Simulation summary

MgY2 (No. 123), (110)-oriented surface, 10.3 Å film
functional: WC
remark: doubtful: it includes the strain energy of another functional's geometry
surface energy: 1.08 J/m²

TiV6Mn2 (No. 12), (100)-oriented surface, 4.4 Å film
functional: DFT-r2SCAN
remark: doubtful
surface energy: 2.44 J/m²

ordered Cd0.5Hg0.5S0.5Se0.5 (No. 156), (11-20)-oriented surface, 8.5 Å film
functional: PET-OMat-S (machine-learned potential)
surface energy: 0.17 J/m²

NaSO2 (P2/c), (001) surface, 5.8 Å film
functional: DFT-r2SCAN
remark: doubtful: it includes the strain energy of another functional's geometry
surface energy: 0.21 J/m²

AgIn4 (I4/mmm), (110) surface, 7.0 Å film
functional: DFT-r2SCAN
surface energy: 0.42 J/m²

Co3Ni (No. 221), (111)-oriented surface, 6.0 Å film
functional: DFT (LDA)
remark: doubtful: it includes the strain energy of another functional's geometry
surface energy: 3.08 J/m²

PdGa3Sn (No. 11), (010)-oriented surface, 7.8 Å film
functional: PET-MAD-S 1.6 (machine-learned potential)
surface energy: 0.71 J/m²

Ba2PdSn6 (No. 164), (10-10)-oriented surface, 5.9 Å film
functional: r2SCAN+SOC
surface energy: 0.39 J/m²

BaMgCu (P4/nmm), (100) surface, 10.8 Å film
functional: DFT-r2SCAN
surface energy: 0.65 J/m²

Re3Ru (No. 44), (100)-oriented surface, 5.5 Å film
functional: DFT-r2SCAN
surface energy: 3.46 J/m²

Pt5Cu6Zn (Immm), (001) surface, 17.1 Å film
functional: DFT-HSE06
remark: doubtful: it includes the strain energy of another functional's geometry
surface energy: 1.73 J/m²

Pt4Ag (No. 166), (10-11)-oriented surface, 4.8 Å film
functional: PET-MAD-S 1.6 (machine-learned potential)
surface energy: 1.75 J/m²

RbHgBiBr6 (No. 149), (11-20)-oriented surface, 14.6 Å film
functional: DFT-PBEsol
remark: doubtful: the cells may differ in a second way, such as a distortion that only some of them made, so their differences needn't come from the stated change
surface energy: 0.09 J/m²

La2AsTe (No. 166), (11-20)-oriented surface, 11.0 Å film
functional: DFT (LDA)
remark: doubtful: it includes the strain energy of another functional's geometry
surface energy: 1.09 J/m²

CdSiPAs (No. 9), (010)-oriented surface, 8.1 Å film
functional: DFT-HSE06
surface energy: 0.68 J/m²

CsMo3Te3 (No. 176), (0001)-oriented surface, 11.4 Å film
functional: DFT-r2SCAN
surface energy: 0.66 J/m²

Ag2Al (No. 129), (100)-oriented surface, 10.0 Å film
functional: DFT-r2SCAN
surface energy: 1.04 J/m²

Ba2Cu2Cd2S5 (No. 12), (100)-oriented surface, 6.6 Å film
functional: DFT-PBEsol
surface energy: 0.52 J/m²

VTlF2 (R-3m), (11-20) surface, 8.2 Å film
functional: DFT-HSE06
remark: doubtful: it includes the strain energy of another functional's geometry
surface energy: 0.60 J/m²

La5NS4 (No. 166), (010)-oriented surface, 7.9 Å film
functional: r2SCAN+D3(BJ)
surface energy: 1.26 J/m²

TiNb10 (C2/m), (001) surface, 18.5 Å film
functional: HISS
remark: doubtful: it includes the strain energy of another functional's geometry
surface energy: 2.71 J/m²

SrLa4Te5 (No. 139), (100)-oriented surface, 9.1 Å film
functional: DFT-PBEsol
surface energy: 0.78 J/m²

LaYNi4Sn2 (P-6m2), (11-20) surface, 4.3 Å film
functional: DFT-PBEsol
surface energy: 1.29 J/m²

AgIn3 (P-6m2), (11-20) surface, 4.8 Å film
functional: r2SCAN+D3(BJ)
surface energy: 0.64 J/m²